Calculated properties

| Crystal | Symmetry | Theory | Lowest ω_opt(Γ) (< 0 if imaginary) [1/cm] |
|---|---|---|---|
| SrCoNiAs2 | I-4m2, #119 | SevenNet-l3i5 (machine-learned potential) | 50.66 |